Calculated properties

Calculations on Zr₂P (space group P4/nmm, tetragonal) with DFT (r2SCAN) yield an average volume per atom of 19 Å3/atom.